With PW91, we obtain for Ti2CrN3 in C2/m (remark: doubtful: it includes the strain energy of another functional's geometry) a formation energy of -1.3 eV/atom.